Calculated properties

Q: What does PET-OMat-S (machine-learned potential) give for CaCu5-type YCo5 (+2.25% isotropic strain within the (0001) plane)?
A: The energy relative to the unstrained structure is 8.264 meV per atom and the mean in-plane stress σ_∥ (positive = tensile) is 4.066 GPa.

Task: estimate the DFT (PBE) result for β-Ge3N4 (-1.5% isotropic strain within the (0001) plane).
Answer: theoretical energy band gap 2.43 eV

Task: estimate the rSCAN result for monoclinic ordered In0.4Ga0.2Al0.4Sb (Cm, #8) (biaxially strained by -4.5% in the (001) plane, cell otherwise fixed).
Answer: average electron effective mass 0.16 m0

Task: estimate the DFT (PBEsol) result for trigonal ordered Ta0.375Nb0.625N (P3m1, #156) (uniaxially strained by +0.5% along [0001]).
Answer: density of states N(E) averaged over approximately E_F ± 0.4 eV 0.102 states/eV per atom, energy relative to the unstrained structure 0.588 meV per atom and σ (uniaxial, tension positive) 3.825 GPa

Task: estimate the DFT (PBEsol) result for MgZn3Se4 (R3m).
Answer: theoretical lowest direct band-gap energy E_dir 1.375 eV

Task: estimate the r2SCAN meta-GGA result for an atomically thin sheet of NbSe2 (uniaxial strain ε_yy = +0.5%, y in-plane and ⊥ shortest lattice vector).
Answer: density of states N(E) averaged over approximately E_F ± 0.2 eV 0.899 states/eV per atom

Task: estimate the PET-OMat-S (machine-learned potential) result for orthorhombic WMoN (Imma, #74) (shear strain of +4.5% between the [100] and [001] directions).
Answer: energy relative to the unstrained structure 9.462 meV per atom and shear stress 5.356 GPa

Task: estimate the DFT (PBE) result for trigonal ordered In1.5Ga1.5N2As (P3m1, #156) (+1% isotropic strain within the (10-10) plane).
Answer: density of states N(E) averaged over approximately E_F ± 0.4 eV 0.086 states/eV per atom, energy relative to the unstrained structure 1.864 meV per atom and mean in-plane stress σ_∥ (positive = tensile) 1.734 GPa

Task: estimate the DFT (PBEsol) result for monoclinic ordered CuInS1.5Se0.5 (C2, #5).
Answer: Hill shear modulus 25.13 GPa, VRH Young's modulus 67.52 GPa, polycrystalline Poisson's ratio ν (Hill average) 0.344, longitudinal acoustic velocity (polycrystalline average) 4.539 km/s, shear sound speed (polycrystalline) 2.215 km/s and Debye temperature derived from elastic moduli 266.2 K

Q: What does RPBE give for rhombohedral ordered Hg0.5Mg0.5Se0.5Te0.5 (R3m, #160)?
A: The atomic volume is 33.6 Å3/atom.

Q: What does r2SCAN meta-GGA give for MgCdSe2 (R3m) (remark: without LO-TO splitting)?
A: The highest-frequency Γ mode without LO–TO splitting is 281 cm^-1.

Q: What does DFT (PBEsol) give for tetragonal BaPbHf2O6 (P4/mmm, #123)?
A: The cell length a is 4.147 Å, the lattice parameter c is 8.290 Å, the mass per unit volume is 9.286 g/cm³ and the mean nearest-neighbor separation is 2.240 Å.

Task: estimate the r2SCAN meta-GGA result for wurtzite MgTe.
Answer: softest optical mode frequency at q = 0 (negative if unstable) 41.65 cm^-1 and orientationally averaged electronic relative permittivity ε_r,∞ 4.947

Task: estimate the DFT (PBEsol) result for PtNiSi2 (Pmn21) (+1.5% uniaxial strain along [010]).
Answer: atomic volume 13.5 Å3/atom

Q: What does DFT (PBE) give for tetragonal ordered CsCdCl1.5I1.5 (P-4m2, #115)?
A: The softest optical mode frequency at q = 0 (negative if unstable) is -71.12 cm^-1.

Task: estimate the r2SCAN meta-GGA result for LuPdIn (P-62m) (+2% biaxial strain in the (0001) plane, other dimensions held) (remark: doubtful).
Answer: energy relative to the unstrained structure 11.98 meV per atom

Task: estimate the DFT (PBE) result for rhombohedral ordered Sn0.2Ge0.8S0.2Te0.8 (R3m, #160) (-1.5% isotropic strain within the (11-20) plane).
Answer: theoretical lowest direct band-gap energy E_dir 0.524 eV

Task: estimate the DFT (PBEsol) result for HfWNb2Si4 (Pmmm) (at 20 GPa).
Answer: density of states N(E) averaged over approximately E_F ± 0.2 eV 0.471 states/eV per atom

Task: estimate the SevenNet-0 (machine-learned potential) result for CrB-type ScSi.
Answer: softest optical mode frequency at q = 0 (negative if unstable) 76.29 cm^-1

Task: estimate the DFT (PBEsol) result for cubic Lu2AgTl (Fm-3m, #225) (P = 3 GPa).
Answer: atomic volume 22.3 Å3/atom

Task: estimate the DFT (PBEsol) result for orthorhombic Zr2VRu3Si3 (Amm2, #38) (+4.5% [001] uniaxial strain, lateral dimensions fixed).
Answer: theoretical energy band gap 0.00 eV

Q: What does rVV10 give for trigonal WSnSe4 (P3m1, #156)?
A: The atomic volume is 24.5 Å3/atom.

Q: What does rev-vdW-DF2 give for trigonal Sn3SSe5 (P3m1, #156) (using the Pt3SSe5 cell parameters)?
A: The density of states N(E) averaged over approximately E_F ± 0.2 eV is 0.257 states/eV per atom.

Q: What does DFT (PBEsol) give for orthorhombic ordered Cd0.5Hg0.5Se0.25S0.25Te0.5 (Pmm2, #25) (biaxially strained by -2.25% in the (010) plane, cell otherwise fixed)?
A: The energy relative to the unstrained structure is 11.45 meV per atom and the mean in-plane stress σ_∥ (positive = tensile) is -2.691 GPa.